{"compound": "GaAlN2", "space_group": "R3m", "system": "+0.8% biaxial strain in the (0001) plane", "method": "DFT (PBEsol)", "out-of-plane strain ε⊥ for the (0001) orientation [%]": -0.328}
{"compound": "ScGaN2", "space_group": "P3m1", "system": "-2% (0001) biaxial strain", "method": "DFT (PBEsol)", "out-of-plane strain ε⊥ for the (0001) orientation [%]": 2.287}
{"compound": "Pt2Al3", "space_group": "P-3m1", "system": "-3% (0001) biaxial strain", "method": "DFT (PBEsol)", "out-of-plane strain ε⊥ for the (0001) orientation [%]": 2.552}
{"compound": "InAlN2", "space_group": "P3m1", "system": "+0.8% biaxial strain in the (0001) plane", "method": "DFT (PBEsol)", "out-of-plane strain ε⊥ for the (0001) orientation [%]": -0.466}
{"compound": "2H-MoSSe", "space_group": "P63mc", "system": "-1% biaxial strain in the (0001) plane", "method": "rev-vdW-DF2", "out-of-plane strain ε⊥ for the (0001) orientation [%]": 0.453}
{"compound": "Zn2STe", "space_group": "P3m1", "system": "+3% (0001) biaxial strain", "method": "DFT (PBEsol)", "out-of-plane strain ε⊥ for the (0001) orientation [%]": -1.700}
{"compound": "SnGeSSe", "space_group": "R3m", "system": "+3% (0001) biaxial strain", "method": "DFT (PBEsol)", "out-of-plane strain ε⊥ for the (0001) orientation [%]": -3.362}
{"compound": "alpha-quartz silica", "space_group": "P3121", "system": "+2% (0001) biaxial strain", "method": "DFT (PBEsol)", "remark": "doubtful", "out-of-plane strain ε⊥ for the (0001) orientation [%]": -0.255}
{"compound": "delafossite copper aluminum oxide", "space_group": "R-3m", "system": "-3% (0001) biaxial strain", "method": "DFT (PBEsol)", "out-of-plane strain ε⊥ for the (0001) orientation [%]": 0.957}
{"compound": "Ge3Si", "space_group": "P3m1", "system": "-4.5% (0001) biaxial strain", "method": "r2SCAN meta-GGA", "out-of-plane strain ε⊥ for the (0001) orientation [%]": 1.355}
{"compound": "MgZnO2", "space_group": "R3m", "system": "+1.5% (0001) biaxial strain", "method": "DFT (PBEsol)", "out-of-plane strain ε⊥ for the (0001) orientation [%]": -1.123}
{"compound": "rhombohedral lanthanum aluminate", "system": "+0.5% (0001) biaxial strain", "method": "DFT (PBEsol)", "out-of-plane strain ε⊥ for the (0001) orientation [%]": -0.235}
{"compound": "O3-NaRhO2", "space_group": "R-3m", "system": "+2% (0001) biaxial strain", "method": "DFT (PBEsol)", "out-of-plane strain ε⊥ for the (0001) orientation [%]": -1.752}
{"compound": "alpha-B", "space_group": "R-3m", "system": "-1% biaxial strain in the (0001) plane", "method": "DFT (PBEsol)", "out-of-plane strain ε⊥ for the (0001) orientation [%]": 0.159}
{"compound": "BeCdSSe", "space_group": "P3m1", "system": "-2.25% (0001) biaxial strain", "method": "DFT (PBEsol)", "out-of-plane strain ε⊥ for the (0001) orientation [%]": 1.192}
{"compound": "MgGeN2", "space_group": "P3m1", "system": "+0.8% biaxial strain in the (0001) plane", "method": "DFT (PBEsol)", "out-of-plane strain ε⊥ for the (0001) orientation [%]": -0.389}
{"compound": "SrZn2Sb2", "space_group": "P-3m1", "system": "+1.5% (0001) biaxial strain", "method": "r2SCAN meta-GGA", "out-of-plane strain ε⊥ for the (0001) orientation [%]": -1.041}
{"compound": "YGaN2", "space_group": "P3m1", "system": "-2% biaxial strain in the (0001) plane", "method": "DFT (PBEsol)", "out-of-plane strain ε⊥ for the (0001) orientation [%]": 2.229}
{"compound": "AlBNP", "space_group": "P3m1", "system": "+1.6% biaxial strain in the (0001) plane", "method": "DFT (PBEsol)", "out-of-plane strain ε⊥ for the (0001) orientation [%]": -0.489}
{"compound": "rhombohedral germanium telluride", "system": "-0.8% (0001) biaxial strain", "method": "r2SCAN meta-GGA", "out-of-plane strain ε⊥ for the (0001) orientation [%]": 0.978}
{"compound": "ScInN2", "space_group": "P3m1", "system": "+3.6% biaxial strain in the (0001) plane", "method": "DFT (PBEsol)", "out-of-plane strain ε⊥ for the (0001) orientation [%]": -13.61}
{"compound": "RbYS2", "space_group": "R-3m", "system": "-3% biaxial strain in the (0001) plane", "method": "DFT (PBEsol)", "out-of-plane strain ε⊥ for the (0001) orientation [%]": 1.876}
{"compound": "calcite (calcium carbonate)", "system": "-0.8% (0001) biaxial strain", "method": "DFT (PBEsol)", "out-of-plane strain ε⊥ for the (0001) orientation [%]": 1.120}
{"compound": "MgCN2 (magnesium cyanamide)", "space_group": "R-3m", "system": "+2.4% (0001) biaxial strain", "method": "r2SCAN meta-GGA", "out-of-plane strain ε⊥ for the (0001) orientation [%]": -0.701}
{"compound": "wurtzite cadmium selenide", "space_group": "P63mc", "system": "-2% (0001) biaxial strain", "method": "DFT (PBEsol)", "out-of-plane strain ε⊥ for the (0001) orientation [%]": 1.843}
{"compound": "GaBPSb", "space_group": "P3m1", "system": "+2% (0001) biaxial strain", "method": "DFT (PBEsol)", "out-of-plane strain ε⊥ for the (0001) orientation [%]": -0.419}
{"compound": "InGaN2", "space_group": "P3m1", "system": "-1.2% (0001) biaxial strain", "method": "DFT (PBEsol)", "out-of-plane strain ε⊥ for the (0001) orientation [%]": 0.720}
{"compound": "SiSn", "space_group": "P-6m2", "system": "-2.4% (0001) biaxial strain", "method": "r2SCAN meta-GGA", "out-of-plane strain ε⊥ for the (0001) orientation [%]": 0.815}
{"compound": "kotulskite (PdTe)", "space_group": "P63/mmc", "system": "+0.75% biaxial strain in the (0001) plane", "method": "DFT (PBEsol)", "out-of-plane strain ε⊥ for the (0001) orientation [%]": -0.707}
{"compound": "SiC (silicon carbide)", "space_group": "P3m1", "system": "+0.75% (0001) biaxial strain", "method": "DFT (PBEsol)", "out-of-plane strain ε⊥ for the (0001) orientation [%]": -0.163}
{"compound": "SrHgO2", "space_group": "R-3m", "system": "+1.5% (0001) biaxial strain", "method": "r2SCAN meta-GGA", "out-of-plane strain ε⊥ for the (0001) orientation [%]": -0.773}
{"compound": "wurtzite ZnO", "space_group": "P63mc", "system": "-1.5% biaxial strain in the (0001) plane", "method": "DFT (PBEsol)", "out-of-plane strain ε⊥ for the (0001) orientation [%]": 1.509}